HSE06 gives AsSeCl in P2_1/c, monoclinic a calculated least direct gap of 2.30 eV and a calculated band gap with spin-orbit coupling of 1.94 eV.
HSE06 predicts that Li6Po2Se in I4/mmm, tetragonal has a calculated least direct gap of 2.80 eV, a calculated band gap with spin-orbit coupling of 2.07 eV and a calculated least direct gap with spin-orbit coupling of 2.07 eV.
HSE06 predicts that CoBe2F6 in C2/c, monoclinic has a calculated least direct gap of 5.31 eV.
HSE06 gives C18H17IO3 in P2_1, monoclinic a calculated least direct gap of 2.76 eV, a calculated band gap with spin-orbit coupling of 2.72 eV and a calculated least direct gap with spin-orbit coupling of 2.75 eV.
HSE06 gives Cd5(BO3)3Cl in Cm a calculated least direct gap of 3.63 eV and a calculated band gap with spin-orbit coupling of 3.51 eV.
HSE06 gives TiScAgS4 in Imma, orthorhombic a calculated least direct gap of 0.64 eV, a calculated band gap with spin-orbit coupling of 0.63 eV and a calculated least direct gap with spin-orbit coupling of 0.63 eV.
HSE06 predicts that C32H28CaO14PbS4 in C2/m has a calculated least direct gap of 3.62 eV, a calculated band gap with spin-orbit coupling of 3.55 eV and a calculated least direct gap with spin-orbit coupling of 3.59 eV.
HSE06 predicts that CuH10As4O16 in P-1, triclinic has a calculated least direct gap of 4.65 eV.
HSE06 gives Ga2HgRbI8 in P-3, trigonal a calculated least direct gap of 0.72 eV and a calculated band gap with spin-orbit coupling of 0.50 eV.
r2SCAN+rVV10 gives InLaTe2 in R3m, rhombohedral a calculated least direct gap of 1.60 eV and a calculated band gap with spin-orbit coupling of 0.59 eV.
HSE06 predicts that LuLaS3 in Cmcm, orthorhombic has a calculated least direct gap of 2.04 eV and a calculated band gap with spin-orbit coupling of 1.53 eV.
HSE06 gives NiCl3 in P312, trigonal a calculated least direct gap of 1.81 eV.
HSE06 gives Nb6ErCsBr18 in P-31c, trigonal (remark: 4f levels left out) a calculated least direct gap of 1.37 eV.
GW (G₀W₀@HSE06) gives ordered Hg0.5Cd0.5Te in R3m, rhombohedral a calculated least direct gap of 0.79 eV, a quasiparticle weight at valence top of 0.76 and a quasiparticle weight at conduction bottom of 0.78.
HSE06 gives FePbNaO4 in Pmc2_1, orthorhombic a calculated least direct gap of 2.04 eV and a calculated band gap with spin-orbit coupling of 2.05 eV.
HSE06 predicts that RuOCl2 in Immm, orthorhombic has a calculated least direct gap of 2.09 eV.
HSE06 gives beta-SrGeP2O8 a calculated least direct gap of 6.64 eV and a calculated band gap with spin-orbit coupling of 6.47 eV.
r2SCAN gives AlCdNaF6 in Pnma, orthorhombic a calculated least direct gap of 5.70 eV.
r2SCAN predicts that Dy4Si3S12 in P2_1/c, monoclinic (remark: 4f levels left out) has a calculated least direct gap of 2.78 eV.
HSE06 predicts that K5PuO6 in C2/m has a calculated least direct gap of 3.56 eV.
HSE06 predicts that PbRaF4 in P4/nmm, tetragonal has a calculated least direct gap of 5.26 eV, a calculated band gap with spin-orbit coupling of 5.02 eV and a calculated least direct gap with spin-orbit coupling of 5.02 eV.
HSE06 gives PaTlK2Se4 in P2/m, monoclinic a calculated least direct gap of 1.91 eV, a calculated band gap with spin-orbit coupling of 1.36 eV and a calculated least direct gap with spin-orbit coupling of 1.66 eV.
HSE06 gives MgBiCsBr6 in P312, trigonal a calculated least direct gap of 4.45 eV, a calculated band gap with spin-orbit coupling of 3.22 eV and a calculated least direct gap with spin-orbit coupling of 3.23 eV.
HSE06 gives C10H6I2 in Cc, monoclinic a calculated least direct gap of 2.08 eV, a calculated band gap with spin-orbit coupling of 2.04 eV and a calculated least direct gap with spin-orbit coupling of 2.06 eV.